Calculations on gaseous SFBr (name: bromofluorosulfur) with ωB97X-D3(BJ) yield a S-F distance of 1.609 Å, a S-Br distance of 2.151 Å and a Br-S-F angle of 101 degrees.